| Crystal | Space group | Case | Functional | Remark | Energy of formation [eV] |
|---|---|---|---|---|---|
| MnNi14V | P4/mmm | neutral manganese antisite on the nickel site (Mn_Ni) (site 2 of 5), 32-atom supercell, elemental reference states | SevenNet-l3i5 (machine-learned potential) | - | -0.33 |
| Pd15CuIn4 | P4/mmm | neutral In vacancy (site 2 of 2), 40-atom cell, from the pure elements | PET-MAD-S 1.6 (machine-learned potential) | - | 3.41 |
| AsGa6N5 | Cm | neutral nitrogen vacancy (V_N) (site 3 of 5), 24-atom supercell, elemental reference states | r²SCAN | - | 3.21 |
| Ba4Ca3Sr | P4/mmm | neutral barium vacancy (V_Ba), 32-atom supercell, elemental reference states | PBEsol | - | 1.18 |
| Ti4SiC2Sb | P-6m2 | neutral Sb-on-Ti antisite (site 1 of 2), 32-atom cell, from the pure elements | LAK | doubtful: it includes the strain energy of another functional's geometry | 5.75 |
| FH4MnO5P | P-1 | neutral oxygen vacancy (V_O) (site 5 of 5), 24-atom supercell, elemental reference states | HSE06 | doubtful: it includes the strain energy of another functional's geometry | 4.48 |
| CoHf3Sb2Zr3 | P-62m | neutral zirconium vacancy (V_Zr), 27-atom supercell, elemental reference states | HSE06 | doubtful: it includes the strain energy of another functional's geometry | 3.22 |
| HgS5Zn4 | I-4 | neutral native zinc interstitial (Zn_i), 40-atom supercell, elemental reference states | r²SCAN | - | 2.42 |